Calculated properties

W(110) (clean surface), surface W atom (bonded to 10 W, and to Cl of the adsorbate; level with the adsorbate-free surface's top heavy atom; one of 6 alike) beside the adsorbed product of the step TiCl3* → TiCl2* + Cl* (earlier: TiCl4 dissociates at its bond to Cl), coverage 0.88 per nm² | RPBE ΔSCF on r2SCAN+rVV10 geometries (remark: its lab check passed, but had no case like this; the product may have lower forms) | W 4f7/2 core-level binding energy (CLBE, Fermi-level reference, aligned to one measured peak): 31.22 eV | W 4f7/2 core-level shift with respect to the substrate line: -0.17 eV